DFT results

One triplet O2 molecule in densified glassy SiO2 (at rest in the lowest-energy site of one cell, centered 2.79 Å from the nearest atom of the pristine glass, shortest O–O contact 2.75 Å) was studied in r2SCAN+rVV10 (remark: the glass is a bond-switching model; the search can miss sites where the gas takes an electron or reacts), where its harmonic wavenumber of the guest with the glass held still (highest mode) equals 1630 cm-1, its harmonic wavenumber of the guest with the glass held still (2nd highest mode) equals 170 cm-1, its harmonic wavenumber of the guest with the glass held still (3rd highest mode) equals 110 cm-1, its harmonic wavenumber of the guest with the glass held still (4th highest mode) equals 90 cm-1, its harmonic wavenumber of the guest with the glass held still (5th highest mode) equals 90 cm-1 and its harmonic wavenumber of the guest with the glass held still (6th highest mode) equals 50 cm-1.
One HCl molecule in Si30C10O55H30 model of organosilicate glass (SiCOH) with a methyl-to-silicon ratio of 1:3 was studied in transition-state theory on PBE0-D3(BJ) on r2SCAN+rVV10 geometries (remark: not checked against measurements; the glass is a bond-switching model; uncertain by an order of magnitude or more; a real film may be far more permeable; in some cells one of the path's saddles is unconfirmed, so the barrier may be too low, or the top is approximate, as no saddle converged, or what the saddle joins is unconfirmed, or a lower path may be missing), where its log10 of the permeability in mol/(m s Pa) (dilute gas, 200 °C, median over 5 cells) equals -20.4 and its log10 of the permeability in mol/(m s Pa) (dilute gas, 400 °C, median over 5 cells) equals -18.8.
Within r2SCAN+rVV10, zinc-blende-type AlN alloyed with Mg and Mo at cation fractions of 12.5% and 4.17%, respectively (zero stress, one Al40Mg6Mo2N48 special quasirandom structure (SQS)) (remark: the same calculation in HSE06 missed its lab check) is found to have a calculated band gap (counting any defect levels) of 0.73 eV.
Within transition-state theory on HSE06-D3(BJ)//r2SCAN+rVV10, the reaction OH* + Si(nBu)(OH)3 → C4H11O3Si* + H2O (Si(nBu)(OH)3 = butyltrihydroxysilane) on amorphous Al2O3 surface with an OH density of 7.2 nm⁻² (lateral cell area 1.11 nm², under 10 Pa of gas) (remark: r2SCAN+rVV10 missed its lab check on sticking probabilities; one patch of a glass that a learned potential made; the slab has a lower form; with estimated vibrations) is found to have a log10 of the net rate per site in s⁻¹, ignoring competing reactions (150 °C) of 1.0, a log10 of the net rate per site in s⁻¹, ignoring competing reactions (250 °C) of 3.9, a log10 of the net rate per site in s⁻¹, ignoring competing reactions (350 °C) of 4.2 and a log10 of the net rate per site in s⁻¹, ignoring competing reactions (450 °C) of 4.0.
a single Cu adatom at a B step (with a triangular microfacet), with Al in every second site of its edge, of Cu(111) was studied in transition-state theory on RPBE with r2SCAN+rVV10's prefactor (remark: the same calculation in r2SCAN+rVV10 missed its lab check on barriers; the added element's arrangement is assumed), where its rate per path of descending the step by a hop (25 °C) equals 9.9e+06 s⁻¹, its rate per path of descending the step by a hop (100 °C) equals 1.2e+08 s⁻¹, its rate per path of descending the step by a hop (250 °C) equals 2e+09 s⁻¹ and its rate per path of descending the step by a hop (400 °C) equals 9.5e+09 s⁻¹.
Within r2SCAN-D4//ωB97X-D3(BJ), the gas-phase ion-pair formation e⁻ + Ru(acac)(CO) → Ru(CO)⁺ + acac⁻ + e⁻ (acac: acetylacetonato) (remark: not checked against measurements) is found to have a thermochemical threshold energy at 0 K of 8.98 eV.
An O atom (bonded to 1 In, 1 Ga and 2 Zn; 3.37 Å from the defect) at an O vacancy (charge 0; the missing O was bonded to 1 Ga and 3 Zn; nearest metals Zn at 1.5 Å, Ga at 1.5 Å, Zn at 2.0 Å, Zn at 2.3 Å and Zn at 3.4 Å) in amorphous In-Ga-Zn-O (In:Ga:Zn = 1:3:6) was studied in r²SCAN (remark: such values missed their lab check; a learned potential made the glass), where its quadrupole coupling C_Q of ¹⁷O equals -3.20 MHz and its field-gradient asymmetry η equals 0.71.
An O atom (bonded to 2 In and 2 Ga; to 2 In and 1 Ga without the defect; 2.94 Å from the defect) at an O vacancy holding one H (charge -1; as H on metal; the missing O was bonded to 1 In, 1 Ga and 1 Zn; nearest metals Ga at 1.7 Å, Zn at 1.9 Å, Zn at 2.9 Å, In at 3.2 Å and In at 3.6 Å) in a-InGaZnO4 (low density, 5.24 g/cc) was studied in r²SCAN (remark: such values missed their lab check; a learned potential made the glass; it may ionize in a larger cell; metals trap two of the electrons, and in HSE06 such forms are almost never as stable as charge +1), where its quadrupole coupling C_Q of ¹⁷O equals 2.17 MHz and its field-gradient asymmetry η equals 0.85.
Within PBE0-D3(BJ)/SMD//B3LYP-D4, the aqueous oxidation of the Si-Si bond of Si(OH)3-SiH2BH3⁻ (a cluster model of boron-doped silicon) by H2O2 (3 further explicit waters, etchant at 1 mol/L, an alternative to the lowest path found, one-step oxidation) (remark: this method missed its lab check) is found to have a Gibbs energy barrier at 25 °C (largest rise from the reactants or any minimum reached first) of 109.1 kJ/mol.
Within RPBE on r2SCAN geometries, slip by 1/6[11-2] on the (111) plane in Pb in Fm-3m (remark: not checked against measurements) is found to have a unstable stacking fault energy (relaxed only along the normal) of 52.2 mJ/m² and a fault energy after the whole slip (relaxed only along the normal) of 43.6 mJ/m².
Within PBEsol, interstitial Cu at the Σ7 (321)[-111] symmetric tilt grain boundary in diamond-cubic Si (charge +1e, solute coverage 1/1.66 nm⁻²) (remark: not checked against measurements; no finite-size charge correction) is found to have a segregation energy from an interstitial site in bulk Si (negative if bound) (most stable site) of -0.36 eV.
the pre-reaction complex of the gas-phase protolysis MoCl4 + HCOOH → Mo(HCOO)Cl3 + HCl (spin multiplicity 3) was studied in ωB97M-V//ωB97X-D3(BJ) (remark: not checked against measurements), where its enthalpy at 298 K relative to the separated reactants equals -69.4 kJ/mol.
Within r2SCAN+rVV10, a single Sb atom on free-standing 1H-MoS2 monolayer with a double O_S substitution at one S column (remark: this method missed its lab check; the saddle is unconfirmed) is found to have an energy relative to the free atom (at the transition state for passing through) of 5.75 eV, an energy relative to bulk Sb (at the transition state for passing through) of 8.54 eV and an energy relative to an adatom on the pristine sheet (at the transition state for passing through) of 6.03 eV.
gaseous IrH2Cl2 (name: dichlorodihydridoiridium) was studied in ωB97M-V//ωB97X-D3(BJ), where its Ir 5d share of the extra electron's orbital in the relaxed anion equals 72 %, its Cl 3p share of the extra electron's orbital in the relaxed anion equals 27 % and its root-mean-square radius of the extra electron's orbital in the relaxed anion equals 1.7 Å.
WO2I2 on tetragonal WSi2(112) with Si termination was studied in detailed balance with unit sticking on optB88-vdW//rev-vdW-DF2 (remark: the same calculation in rev-vdW-DF2 missed its lab check on binding energies; the surface itself rearranges; some starts fell apart, so it may be short-lived), where its log10 of the desorption rate constant in s⁻¹ (200 °C) equals -15.0, its log10 of the desorption rate constant in s⁻¹ (300 °C) equals -9.2 and its log10 of the desorption rate constant in s⁻¹ (400 °C) equals -5.1.
Within HSE06 on r2SCAN geometries, an O atom (neighbours Zn at 2.09 Å (which has 4 O), In at 2.14 Å (3 O), In at 2.18 Å (6 O), In at 2.26 Å (6 O); 3.02 Å from the defect) at an O vacancy (charge +1; the missing O was bonded to 3 In; nearest metals In at 2.0 Å, In at 2.1 Å, In at 2.9 Å, In at 3.2 Å and In at 3.7 Å) in amorphous In-Zn-O with In:Zn = 2:1 (remark: not checked against measurements; a learned potential made the glass; it may ionize in a larger cell; this form is never the stable one in HSE06) is found to have an isotropic ¹⁷O hyperfine coupling of -56.8 MHz, a principal ¹⁷O hyperfine value (smallest in size) of -49.5 MHz, a principal ¹⁷O hyperfine value (middle in size) of -49.7 MHz and a principal ¹⁷O hyperfine value (largest in size) of -71.1 MHz.